Task: estimate the result of a collision-limit estimate on CCSD(T)//PBE0-D3(BJ) for the gas-phase reaction GaMe2(CF3) → GaMe2 + CF3 (remark: not checked against measurements).
Answer: log10 of an upper bound on the high-pressure rate constant in s⁻¹ (200 °C) -17.3, log10 of an upper bound on the high-pressure rate constant in s⁻¹ (300 °C) -11.0 and log10 of an upper bound on the high-pressure rate constant in s⁻¹ (400 °C) -6.7